| crystal | symmetry | system | theory | remark | E_form [eV/atom] | experiment |
|---|---|---|---|---|---|---|
| cubic MnCsF3 | Pm-3m, No. 221 | - | GGA-PBEsol | not the ground state | -2.46 | - |
| GaInN2 | P-4m2 | - | PBE+D3(BJ) | - | -0.20 | - |
| AlGaN2 | P3m1, No. 156 | - | GGA-PBEsol | - | -1.02 | - |
| ZrHf3S8 | P-4m2, No. 115 | - | vdW-DF-cx | doubtful: it includes the strain energy of another functional's geometry | -1.55 | - |
| Sn2AgCu2 | P3m1, No. 156 | - | RPBE | - | 0.07 | - |
| Cd8Pd2GdTb | Cmmm, No. 65 | - | PBE+U | - | -0.36 | - |
| NbBi2O6 | Pbca | - | LDA | doubtful: it includes the strain energy of another functional's geometry | -2.00 | - |
| CdMgPF | P-6m2 | - | PET-MAD-S 1.6 (machine-learned potential) | - | -1.32 | - |
| Sb2AsClI2 | Pmc21, No. 26 | - | PBE+D3(BJ) | - | -0.42 | - |
| Ti2ZrN3 | I4/mmm, No. 139 | - | GGA-PBE | - | -1.69 | - |
| AlSc3Y4N8 | P2/m, No. 10 | - | r²SCAN | doubtful: it includes the strain energy of another functional's geometry | -1.90 | - |
| Pb2ZrGeO6 | I4mm | Amm2 order with 100% unlike pairs | GGA-PBEsol | doubtful: it includes the strain energy of another functional's geometry | -2.04 | - |
| SnGeBi2Se5 | R3m, No. 160 | - | LDA | - | -0.36 | - |
| Ta3WCr2C6 | P3, No. 143 | - | GGA-PBE | - | 0.05 | - |
| ZnSiO3 | Cm, No. 8 | - | r²SCAN | doubtful: it includes the strain energy of another functional's geometry | -2.21 | ZnSiO3 (phase not stated): formation enthalpy = -294.6 kcal/mol (298 K) |
| MoNaSO | R3m, No. 160 | - | GGA-PBE | doubtful: it includes the strain energy of another functional's geometry | -1.09 | - |
| BiGa3Tl3Li | P4mm, No. 99 | - | SevenNet-0 (machine-learned potential) | - | -0.07 | - |
| Heusler SnAg2Li | - | - | RPBE | - | -0.22 | - |
| ZrTi3Si4 | Pmmm | - | GGA-PBEsol | - | -0.60 | - |
| Mo3WN4 | P2/m, No. 10 | - | PET-MAD-S 1.6 (machine-learned potential) | - | -0.47 | - |
| WPbLi2O6 | P4/m, No. 83 | - | WC | doubtful: it includes the strain energy of another functional's geometry | -1.67 | - |
| AgHF2 | R-3m, No. 166 | - | r²SCAN | - | -1.40 | - |
| Al2Cu3Ag3 | Pm, No. 6 | - | GGA-PBE | - | -0.07 | - |
| Sn2Cu2Ag3Pd | Pm, No. 6 | - | PET-OMat-S (machine-learned potential) | - | -0.06 | - |